| Compound | Case | Method | Remark | ¹⁷O C_Q [MHz] |
|---|---|---|---|---|
| reduced-density amorphous InGaZnO4 (ρ = 5.53 g cm⁻³) | O atom (bonded to 1 In, 1 Ga and 1 Zn; 2.73 Å from the defect) at an O vacancy (charge +2; the missing O was bonded to 2 In, 1 Ga and 1 Zn; nearest metals Ga at 2.0 Å, Zn at 2.0 Å, In at 2.2 Å, In at 2.7 Å and In at 2.8 Å) | LAK on r2SCAN geometries | such values missed their lab check; a learned potential made the glass | 4.88 |